DFT results

crystal & space group & functional & result \\
\hline
Be$_{2}$SnGeP$_{4}$ & I-4, #82 & perturbation theory (r2SCAN) & ion-clamped dielectric constant passed to AMSET 9.7 \\
MnFeSi$_{2}$ & P2$_{1}$, #4 & DFT (r2SCAN) & G 118 GPa; elastic modulus (E) 294 GPa \\